First-principles data

LaInN2 [P4/mmm] (at 6 GPa) was studied in r²SCAN, where its density of states within about 0.2 eV of the Fermi energy equals 0.220 states/eV per atom and its mean Fermi velocity ⟨v_F⟩ equals 2.931 10⁵ m/s.